{"compound": "amorphous indium gallium zinc oxide with an atomic ratio of In:Ga:Zn = 2:1:3", "system": "O atom (bonded to 2 In, 1 Ga and 1 Zn; to 2 In and 1 Ga without the defect; 3.72 Å from the defect) at interstitial H (charge -1; as a hydroxyl; nearest metals Zn at 2.5 Å, Ga at 2.7 Å, Zn at 2.7 Å, In at 2.9 Å and In at 2.9 Å)", "method": "HSE06 on r2SCAN geometries", "remark": "such values missed their lab check; a learned potential made the glass; it may ionize in a larger cell; metals trap two of the electrons, and in HSE06 such forms are almost never as stable as charge +1; includes a lasting rearrangement of the glass", "quadrupole coupling C_Q of ¹⁷O [MHz]": 3.85}
{"compound": "amorphous oxide of Ga and Zn in the atomic ratio 1:5", "system": "O atom (neighbours Ga at 1.85 Å (which has 4 O), Zn at 1.97 Å (4 O), Zn at 2.01 Å (4 O), Zn at 2.03 Å (3 O); 3.35 Å from the defect) at an O vacancy (charge 0; the missing O was bonded to 4 Zn; nearest metals Zn at 1.5 Å, Zn at 1.7 Å, Zn at 2.4 Å, Zn at 2.9 Å and Zn at 3.0 Å)", "method": "HSE06 on r2SCAN geometries", "remark": "such values missed their lab check; a learned potential made the glass; includes a lasting rearrangement of the glass", "quadrupole coupling C_Q of ¹⁷O [MHz]": -1.77, "field-gradient asymmetry η": 0.69}
{"compound": "reaction Al(dmap)I* → AlI* + dmap* on Al-terminated Ni2Al3(10-11)", "system": "dmap: 1-dimethylamino-2-propoxide", "method": "harmonic transition-state theory on rev-vdW-DF2", "remark": "this method missed its lab check on barriers; DFT didn't follow the whole path", "log10 of the forward rate constant in s⁻¹ (200 °C)": 3.6, "log10 of the forward rate constant in s⁻¹ (300 °C)": 5.2, "log10 of the forward rate constant in s⁻¹ (400 °C)": 6.4, "log10 of the backward rate constant in s⁻¹ (300 °C, per site at unit coverages)": 5.4}
{"compound": "zinc-blende InP", "space_group": "F-43m", "system": "substitutional As impurity at the In site (As_In), charge +1, spin 1/2, about Td symmetry, nucleus: P with 4 In at 2.56 to 2.57 Å, 4.23 Å from the atom with the most spin, mean of 12 alike", "method": "HSE06", "remark": "the isotropic part lacks core polarization", "principal ³¹P hyperfine value (smallest in size) [MHz]": 17.0, "principal ³¹P hyperfine value (middle in size) [MHz]": 17.3, "principal ³¹P hyperfine value (largest in size) [MHz]": 27.3}
{"compound": "anatase TiO2", "space_group": "I4_1/amd", "system": "substitutional Ni impurity at the Ti site (Ni_Ti), charge -1, spin 1/2, about D2d symmetry, nucleus: Ti with 6 O at 1.93 to 2.03 Å, 2.99 Å from the atom with the most spin, mean of 4 alike", "method": "HSE06", "remark": "hardly checked against measurements for such a metal", "principal ⁴⁷Ti hyperfine value (smallest in size) [MHz]": -0.07, "principal ⁴⁷Ti hyperfine value (middle in size) [MHz]": 0.50, "principal ⁴⁷Ti hyperfine value (largest in size) [MHz]": 0.58, "core-polarization part of the isotropic ⁴⁷Ti hyperfine coupling [MHz]": 0.14}
{"compound": "pristine (010) facet of Pnma NiSi (smallest lattice constant b)", "system": "O atom (bonded to C and Ti) of intact adsorbed Ti(OiPr)4, coverage 0.44 per nm²", "method": "RPBE ΔSCF on r2SCAN+rVV10 geometries", "remark": "not checked against measurements; the thin slab distorts; the surface is metastable, as it has a lower form; partly dissociated, with a bond stretched by over 18%", "core-level O 1s binding-energy shift (relative to O bonded to C and Ti in gaseous Ti(OiPr)4, after adding the adsorbate-free surface's work function) [eV]": 0.07}
{"compound": "orthorhombic MgZnO2", "space_group": "Pmc2_1", "system": "substitutional B impurity at the O site (B_O), an ordered alloy, on the 2a site with 2 Mg + 2 Zn neighbours at a mean 1.98 Å", "method": "r²SCAN", "distance from the B atom to its nearest neighbour, O (charge +1) [Å]": 1.37, "displacement of the B atom from the lattice site (charge +1) [Å]": 2.41}
{"compound": "sapphire (Al2O3)", "system": "substitutional Ge impurity at the Al site paired with a substitutional Ge impurity at the Al site (Ge_Al–Ge_Al), charge -1, spin 1/2, about C1 symmetry, nucleus: Ge with 6 O at 2.05 to 2.31 Å, part of the defect, 3.43 Å from the atom with the most spin", "method": "r2SCAN on HSE06 geometries", "remark": "this charge is never the stable one", "quadrupole coupling eQVzz/h of ⁷³Ge [MHz]": -19.4, "net spin on the atom (in its Voronoi cell) [electrons]": 0.003}
{"compound": "a Ga vacancy near the interface of pseudomorphic Al0.5Ga0.5N on GaN(0001)", "system": "1.6 Å into the GaN from interface 2, the N face, (000-1), of GaN against Al0.5Ga0.5N, at a site bonded to 4 N", "method": "HSE06", "remark": "one site in one model; the defect moves or rebonds away from this site; this method missed its lab check", "isotropic N-14 hyperfine coupling of the atom with the most spin (charge state +4) [MHz]": 31.2}
{"compound": "tetragonal NbAl3", "space_group": "I4/mmm", "system": "interstitial Cl (Cl_i) diffusion, in the slowest direction, along [001]", "method": "RPBE + harmonic transition-state theory on rescaled r2SCAN geometries and vibrations", "remark": "not checked against measurements; most of the impurity would be trapped at vacancies, so a measured diffusivity would be lower", "log10 of the diffusivity in m²/s (100 °C)": -19.1, "log10 of the diffusivity in m²/s (400 °C)": -13.6, "log10 of the diffusivity in m²/s (800 °C)": -11.1, "activation energy of diffusion (Arrhenius slope at 400 °C) [eV]": 0.90, "log10 of the diffusion prefactor D0 in m²/s (400 °C)": -6.9}
{"compound": "Al on a Si site at the Si-terminated NiSi2(111)/O-terminated α-quartz SiO2(0001) coincidence interface", "system": "one solute atom per 0.88 nm², matched at 7:4 surface cells, rotated by 19.1°, SiO2 strained by 2.4% and 2.4%", "method": "RPBE", "remark": "the same calculation in r2SCAN missed its lab check; an idealized interface, with no sites tried inside the SiO2; the partner has distorted; the conductor would break within itself first; the bare oxygen-rich face may have a lower form", "Rice-Wang change in the work of separation per solute atom (negative if embrittling) (solute on the NiSi2 fracture surface) [eV]": 0.66}
{"compound": "gaseous HfHF3", "system": "name: trifluorohydridohafnium", "method": "binary-encounter-Bethe (BEB) theory on G0W0 levels//ωB97X-D3(BJ)", "remark": "not checked against measurements", "electron-impact ionization rate coefficient (Maxwellian electrons, kT = 2 eV) [m³/s]": 5.6e-17, "electron-impact ionization rate coefficient (Maxwellian electrons, kT = 3 eV) [m³/s]": 6.7e-16, "electron-impact ionization rate coefficient (Maxwellian electrons, kT = 5 eV) [m³/s]": 5.9e-15, "electron-impact ionization rate coefficient (Maxwellian electrons, kT = 10 eV) [m³/s]": 3.9e-14}
{"compound": "ferroelectric o-phase (Pca21) ZrO2 (001) layer between two grounded W (110) contacts", "system": "8 cation planes thick, bcc W strained to fit the film, abrupt single-domain model, polarization counted from cubic fluorite, with 1/2 N added for each outermost cation at its top interface, polarized away from the top interface", "method": "PBEsol on r2SCAN+rVV10 geometries", "remark": "the same calculation in HSE06 missed its lab check", "electron barrier (interface that the polarization points away from) [eV]": 1.23, "electron barrier (interface that the polarization points toward) [eV]": 1.61, "hole barrier (interface that the polarization points away from) [eV]": 2.62, "hole barrier (interface that the polarization points toward) [eV]": 2.24}
{"compound": "cassiterite (SnO2)", "system": "substitutional Os impurity at the Sn site (Os_Sn), net spin 1 μB at charge +3 and 0 μB at charge +2", "method": "DD-r2SCAN", "mass-weighted displacement ΔQ between the charge states (+3/+2) [amu^½ Å]": 2.10, "largest displacement of an atom between the charge states (+3/+2) [Å]": 0.08}
{"compound": "amorphous SiO2 with 1.4 free OH per nm²", "system": "recoil ejection of Si(OH) from the surface, kick along the outward normal to the group Si(OH) as a whole, which has 3 Si-O bonds to the surface and whose Si lies 1.05 Å below the highest atom, 1.45 nm² cell at 0 K, one trajectory after a recoil of 20.29 eV, the departing fragment being the kicked atoms with any ligands that hung on them, less any that have broken away", "method": "r2SCAN molecular dynamics", "remark": "a learned potential made the glass", "magnetic moment within the departing fragment's atomic spheres (at 90.88 fs) [μB]": 0.01, "magnetic moment within the departing fragment's atomic spheres (at 126.61 fs) [μB]": 0.03}
{"compound": "amorphous indium gallium zinc oxide with an atomic ratio of In:Ga:Zn = 1:2:1", "system": "O atom (bonded to 2 Ga and 1 Zn; 2.81 Å from the defect) at interstitial H (charge +1; as a hydroxyl; nearest metals Ga at 2.3 Å, In at 2.6 Å, Ga at 2.8 Å, Ga at 2.8 Å and Ga at 2.9 Å)", "method": "r²SCAN", "remark": "not checked against measurements; a learned potential made the glass; without the cell's charged background, about 0.2 eV higher per unit of positive charge; with the core hole its sign may differ", "initial-state O 1s binding-energy shift (relative to its element's mean in the defect-free film) [eV]": 0.44, "initial-state O 1s binding-energy shift (relative to the same atom without the defect) [eV]": 0.22}
{"compound": "hexagonal TiB2", "space_group": "P6/mmm", "system": "Zn diffusion by exchange with a vacancy, on Ti's site, paired with a vacancy of Ti", "method": "RPBE on r2SCAN geometries", "remark": "the same calculation in r2SCAN missed its lab check; may not be converged with the cell's size; an upper bound", "activation energy of diffusion at a fixed vacancy concentration [eV]": 4.93}
{"compound": "amorphous InGaZnO4 with 6.9 OH groups/nm²", "system": "C atom (in C6H17HfN2O; bonded to 3 H and N; C-N 1.45 Å) of the adsorbed product of the step O-Hf(NEtMe)3* + H2O → O-Hf(NEtMe)2(OH)* + HNEtMe (earlier: Hf(NEtMe)4 binds at O-H and loses NEtMe as HNEtMe), coverage 0.86 per nm²", "method": "PBEsol ΔSCF on r2SCAN+rVV10 geometries", "remark": "not checked against measurements; one small patch, and a learned potential made the glass; the surface is metastable, as it has a lower form; the product may have lower forms", "core-level C 1s binding-energy shift (relative to C bonded to 3 H and N in gaseous Hf(NEtMe)4, a mean over 4 such atoms) [eV]": -0.96}
{"compound": "Pd3/Ti(0001)", "system": "lowest form found, unreacted with the surface", "method": "RPBE", "remark": "the same calculation in r2SCAN+rVV10 missed its lab check; the slab's magnetism may be an artefact; this method wrongly makes the bulk metal magnetic", "energy per atom relative to the bulk metal [eV]": -1.20}
{"compound": "reconstructed bare monoclinic HfO2(001) with O then replaced by 2 F at 2.8 per nm²", "system": "recoil ejection of HfF3 from the surface, kick along the outward normal to the group HfF3 as a whole with ligands that it shared with its neighbours, which has 4 Hf-O and 3 F-Hf bonds to the surface and whose Hf lies 1.60 Å below the highest atom, 1.06 nm² cell at 0 K, one trajectory after a recoil of 30.52 eV", "method": "r2SCAN molecular dynamics", "rise of the HfF3 (at 92.49 fs) [Å]": 3.55, "rise of the HfF3 (at 109.76 fs) [Å]": 4.04, "rise of the HfF3 (at 129.3 fs) [Å]": 4.55, "rise of the HfF3 (at 148.64 fs) [Å]": 5.02, "rise of the HfF3 (at 173.13 fs) [Å]": 5.55, "rise of the HfF3 (at 197.13 fs) [Å]": 6.01}
{"compound": "amorphous indium gallium zinc oxide with an atomic ratio of In:Ga:Zn = 2:1:2", "system": "O atom (bonded to 3 In and 1 Zn; 3.17 Å from the defect) at an O vacancy (charge +2; the missing O was bonded to 2 In and 1 Zn; nearest metals In at 2.2 Å, In at 2.3 Å, Zn at 2.5 Å, Zn at 2.9 Å and Ga at 3.5 Å)", "method": "r²SCAN", "remark": "not checked against measurements; a learned potential made the glass; without the cell's charged background, about 0.2 eV higher per unit of positive charge; with the core hole its sign may differ", "initial-state O 1s binding-energy shift (relative to its element's mean in the defect-free film) [eV]": 0.28, "initial-state O 1s binding-energy shift (relative to the same atom without the defect) [eV]": 0.38}
{"compound": "hexagonal HfB2", "space_group": "P6/mmm", "system": "interstitial H (H_i) diffusion", "method": "PBEsol on rescaled r2SCAN geometries", "remark": "not checked against measurements", "migration barrier for diffusion within the (001) plane (without zero-point energy) [eV]": 0.55, "migration barrier for diffusion within the (001) plane (with zero-point energy from r2SCAN) [eV]": 0.51}
{"compound": "molybdenum volume diffusion in crystalline fcc rhodium", "method": "r²SCAN", "remark": "this method missed its lab check", "activation energy including any defect formation [eV]": 3.93}
{"compound": "amorphous oxide of In and Ga in the atomic ratio 1:2", "system": "In atom (bonded to 6 O; to 5 O without the defect; 2.04 Å from the defect) at an O vacancy with one H 4.3 Å away (charge +1; as H on metal; the missing O was bonded to 1 In and 2 Ga; the metals nearest to the vacant site are Ga at 1.9 Å, In at 2.0 Å, Ga at 2.3 Å, In at 2.9 Å and Ga at 3.5 Å)", "method": "HSE06 on r2SCAN geometries", "remark": "such values missed their lab check, which had only other elements; a learned potential made the glass", "quadrupole coupling C_Q of ¹¹⁵In [MHz]": -285}
{"compound": "pristine Al(111)", "system": "ordered monolayer of the thiol C6H6S (R-SH → RS* + ½ H2, R = phenyl), 4.15 molecules per nm², 2 per cell", "method": "rev-vdW-DF2", "remark": "this kind of calculation missed its lab check; such tilts were far too large", "mean tilt of the tails from the surface normal [degrees]": 35}
{"compound": "hexagonal La2O3", "space_group": "P-3m1", "system": "substitutional N impurity at the O site paired with a substitutional N impurity at the O site (N_O–N_O), charge -1, spin 1/2, on the O site with 6 La at a mean 2.73 Å and the O site with 4 La at a mean 2.39 Å, about Cs symmetry, nucleus: N with 4 La at 2.34 to 2.39 Å, part of the defect, 3.12 Å from the atom with the most spin", "method": "r2SCAN on HSE06 geometries", "remark": "this charge is never the stable one; in a test radical the isotropic part was over 25% off the all-electron value", "isotropic ¹⁴N hyperfine coupling a [MHz]": 4.80, "axial ¹⁴N hyperfine coupling b (A∥ = a + 2b) [MHz]": 3.49}
{"compound": "NiAl", "space_group": "Pm-3m", "system": "He trapped at a vacancy of Al, He next to 7 Al and 7 Ni, one Ni atom moved from its own site to a site of Al, including the vacancy's formation, He taken from He gas, removed Al referred to the pure element", "method": "PBEsol on rescaled r2SCAN geometries", "remark": "not checked against measurements", "solution energy (without zero-point energy) [eV]": 3.98, "solution energy (with zero-point energy from r2SCAN) [eV]": 4.07}
{"compound": "first transition state in the aqueous oxidation of the Si-Si bond of SiF-Si at a corner of a ten-atom cage cut from silicon and capped with H, as on a (111) face (a cluster model of silicon) by peracetic acid with HF", "system": "3 further explicit waters, etchant at 1 mol/L, its parts already together, multistep oxidation; at this point: Si-O forms and 3 H transfers", "method": "B3LYP-D4/C-PCM", "Si-Si distance (bond to the leaving group) [Å]": 2.349, "magnitude of the imaginary frequency [cm-1]": 128, "Si-O distance (forming bond) [Å]": 2.187, "angle between the forming bond and the bond to the leaving group [degrees]": 88}
{"compound": "AbC AbC-stacked PtSSe/PtS2 heterobilayer with PtSSe on top, ordered Se-Pt-S from the bottom", "system": "sites lettered from the bottom, anions in capitals, strained to a common lattice", "method": "rev-vdW-DF2 with spin-orbit coupling", "remark": "not checked against measurements", "valence band maximum relative to the vacuum above (at 0.23 of the way from Γ to K) [eV]": -6.134, "share of the valence band maximum on layer 1 from the bottom [%]": 33, "share of the valence band maximum on layer 2 from the bottom [%]": 67, "conduction band minimum relative to the vacuum above (at 0.50 of the way from Γ to M) [eV]": -5.401, "share of the conduction band minimum on layer 1 from the bottom [%]": 69, "share of the conduction band minimum on layer 2 from the bottom [%]": 31}
{"compound": "monoclinic ZrO2", "space_group": "P2_1/c", "system": "O vacancy defect paired with a substitutional Sr impurity at the Zr site (Vac_O–Sr_Zr), in its lowest form at each charge", "method": "HSE06", "remark": "the supercell may bias an open shell's anisotropy; not checked against measurements", "transition level above the valence band top at a hydrostatic volume change of -1.5% (-1/-2) [eV]": 4.899, "transition level above the valence band top at a hydrostatic volume change of +1.5% (-1/-2) [eV]": 4.838, "transition level above the valence band top at -2% biaxial strain in the (001) plane (-1/-2) [eV]": 5.059, "transition level above the valence band top at +2% biaxial strain in the (001) plane (-1/-2) [eV]": 4.730, "transition level above the valence band top at -1% strain under uniaxial stress along [100] (-1/-2) [eV]": 4.904, "transition level above the valence band top at +1% strain under uniaxial stress along [100] (-1/-2) [eV]": 4.823}
{"compound": "amorphous oxide of In and Zn in the atomic ratio 2:1", "system": "O atom (bonded to 2 In and 1 Zn; 3.37 Å from the defect) at an O vacancy with one H 3.7 Å away (charge -1; as H on metal; the missing O was bonded to 1 In and 2 Zn; the metals nearest to the vacant site are Zn at 1.7 Å, In at 1.8 Å, Zn at 1.8 Å, Zn at 3.0 Å and In at 3.4 Å)", "method": "LAK on r2SCAN geometries", "remark": "such values missed their lab check; a learned potential made the glass; it may ionize in a larger cell; metals trap two of the electrons, and in HSE06 such forms are almost never as stable as charge +1", "quadrupole coupling C_Q of ¹⁷O [MHz]": 1.98}
{"compound": "hexagonal Ru", "space_group": "P6_3/mmc", "system": "Cu on one Ru site paired with F displaced from the center of a second, vacant Ru site, 96-site supercell, 3.44 Å apart, on lattice sites 3.79 Å apart, sharing 2 host neighbours, F beside 3 Ru", "method": "PBEsol on rescaled r2SCAN geometries", "remark": "the same calculation in r2SCAN missed its lab check on indium's pairs in Cu and Ag; may include binding to the vacancy beside F", "binding energy (positive if they attract) [eV]": 0.004}